At the r2SCAN level, a Zn atom (bonded to 5 O; 3.21 Å from the defect) at an O vacancy holding one H (charge -1; as H on metal; the missing O was bonded to 1 Ga and 2 Zn; nearest metals Zn at 1.3 Å, Zn at 1.6 Å, Ga at 1.7 Å, In at 3.1 Å and Zn at 3.5 Å) in InGaZnO4 (amorphous, low density, 5.24 g/cm³) (remark: not checked against measurements; a learned potential made the glass; metals trap two of the electrons, and in HSE06 such forms are almost never as stable as charge +1; without the cell's charged background, about 0.2 eV higher per unit of positive charge; with the core hole its sign may differ) shows an initial-state ΔBE(Zn 1s) vs. the Zn mean in the defect-free film of -0.37 eV and a ΔE_B(Zn 1s, initial state) with respect to the same site in the defect-free cell of 0.06 eV.

At the r2SCAN level, a Zn atom (bonded to 4 O; 3.56 Å from the defect) at an O vacancy holding one H (charge -1; as H on metal; the missing O was bonded to 1 In, 1 Ga and 1 Zn; nearest metals Ga at 2.0 Å, In at 2.1 Å, Zn at 2.4 Å, In at 3.2 Å and Zn at 3.5 Å) in amorphous 1:1:4 indium-gallium-zinc oxide (remark: not checked against measurements; a learned potential made the glass; it may ionize in a larger cell; metals trap two of the electrons, and in HSE06 such forms are almost never as stable as charge +1; without the cell's charged background, about 0.2 eV higher per unit of positive charge; with the core hole its sign may differ) shows an initial-state ΔBE(Zn 1s) vs. the Zn mean in the defect-free film of 0.23 eV and a ΔE_B(Zn 1s, initial state) with respect to the same site in the defect-free cell of 0.06 eV.

At the r2SCAN level, a Zn atom (bonded to 4 O; 2.85 Å from the defect) at an O vacancy holding two H (charge 0; as two H on metals; the missing O was bonded to 3 In and 1 Zn; nearest metals In at 2.1 Å, Zn at 2.1 Å, In at 2.2 Å, In at 2.6 Å and Zn at 2.9 Å) in amorphous InZnO_x (In/Zn = 1/3) (remark: not checked against measurements; a learned potential made the glass; with the core hole its sign may differ) shows an initial-state ΔBE(Zn 1s) vs. the Zn mean in the defect-free film of 0.56 eV and a ΔE_B(Zn 1s, initial state) with respect to the same site in the defect-free cell of 0.10 eV.